Computed values

Task: estimate the HSE06 + SOC result for CuSnAsS₄ (space group #74).
Answer: intrinsic thermopower at 600 K with a scattering rate proportional to the density of states -515 μV/K and intrinsic thermopower at 900 K with a scattering rate proportional to the density of states -351 μV/K

Task: estimate the HSE06 + SOC result for Na3As-type Na₃Sb.
Answer: Seebeck tensor component Saa at 600 K without doping -497 μV/K, Seebeck tensor component Saa at 900 K without doping -344 μV/K, intrinsic c-axis thermopower at 600 K -714 μV/K and intrinsic c-axis thermopower at 900 K -478 μV/K

Q: What does HSE06 + SOC give for n-type carriers in Na₂Cu₄S₃ (space group #12)?
A: The Seebeck coefficient (1e+18 cm⁻³ doping, 600 K) is -494 μV/K, the Seebeck coefficient (1e+19 cm⁻³ doping, 600 K) is -301 μV/K, the Seebeck coefficient (1e+20 cm⁻³ doping, 600 K) is -140 μV/K and the Seebeck coefficient (1e+21 cm⁻³ doping, 600 K) is -56 μV/K.

Task: estimate the DFT-HSE06 result for n-type carriers in rhombohedral NdOF.
Answer: Seebeck coefficient (1e+18 cm⁻³ doping, 300 K) -646 μV/K, Seebeck coefficient (1e+19 cm⁻³ doping, 300 K) -448 μV/K, Seebeck coefficient (1e+20 cm⁻³ doping, 300 K) -250 μV/K and Seebeck coefficient (1e+21 cm⁻³ doping, 300 K) -67 μV/K

Q: What does DFT-r2SCAN give for AgZn₂F₅ (space group #63)?
A: The √⟨u_a²⟩ of F at 298 K is 0.142 Å, the root-mean-square displacement of fluorine atoms along b at 298 K is 0.129 Å and the rms thermal displacement of F atoms parallel to c at 298 K is 0.129 Å.

Task: estimate the DFT-r2SCAN result for CuAlGeSe₄ (space group #82).
Answer: maximum TSM electromechanical coupling k² 0.2 %, highest e31,f under substrate clamping 0.09 C m⁻² and largest energy harvesting figure of merit e31,f²/ε 0.09 GPa

Q: What does DFT-r2SCAN give for La₂SiO₄(CN₂) (space group #14) (at 300 K)?
A: The upper cut-off frequency enclosing 50% of the integrated spectral thermal conductivity κ(ω) is 56 cm⁻¹ and the upper cut-off frequency enclosing 90% of the integrated spectral thermal conductivity κ(ω) is 287 cm⁻¹.

Task: estimate the HSE06 + SOC result for BaSi (space group #63).
Answer: ni at room temperature 3e+20 cm⁻³, ni at 600 K 3.5e+20 cm⁻³ and ni at 900 K 4.3e+20 cm⁻³